DFT results

Calculations on HfCl4 adsorbed on a full inhibitor layer of butanal (bound by butanal → C4H7O* + ½ H2; 5.9 per nm²), less one molecule per cell, on clean (110) facet of Mo (1.54 nm² cell) with transition-state theory on optB88-vdW//r2SCAN+rVV10 (remark: not checked against measurements; the adsorbed precursor has a lower state, perhaps behind a barrier; with estimated vibrations) yield a lg(k_des/s⁻¹), molecular desorption, T = 150 °C of 11.2, a lg(k_des/s⁻¹), molecular desorption, T = 250 °C of 12.2 and a lg(k_des/s⁻¹), molecular desorption, T = 350 °C of 12.9.

Calculations on aniline adsorbed on low-cristobalite SiO₂(101) carrying 4.9 Si-H moieties per nm² (1.63 nm² cell) with transition-state theory on rev-vdW-DF2//r2SCAN+rVV10 (remark: not checked against measurements) yield a lg(k_des/s⁻¹), molecular desorption, T = 150 °C of 12.9.